Simulation summary

Formula & Space group & System & Theory & Remark & Result \\
\hline
Fe-Co-Pt compound Fe3Co2Pt & P2/m & Ni_Co (14-fold site), x_Ni = 25% & DFT (PBE) & - & DOS near E_F (about ±0.4 eV) 0.845 states/eV per atom; spin polarization near E_F -47.74 %; net spin magnetisation per cell 22.75 μB; largest single-site spin moment (m_max) 2.843 μB \\
body-centered cubic sodium & - & - & WC & - & DOS near E_F (about ±0.4 eV) 0.465 states/eV per atom \\
Cs-Hg compound CsHg2 & Fd-3m & Rb_Cs, 1-in-8 replacement & DFT (PBE) & doubtful & DOS near E_F (about ±0.4 eV) 0.708 states/eV per atom \\
ordered NbSe1.5Te0.5 & P3m1 & neutral Te_Se (site 1 of 3), biaxially strained by +1% in the (0001) plane, cell of 24 atoms & optB88-vdW & - & DOS near E_F (about ±0.4 eV) 0.672 states/eV per atom \\